DFT results

[optB86b-vdW] bilayer 3R-WS2 with stacking sequence AbA-BcB from bottom to top, at 1 GPa vertical pressure, sites listed from the bottom up, capitals for anions (remark: not checked against measurements; sensitive to the choice of valence shells): interlayer spacing between the facing atomic planes = 2.953 Å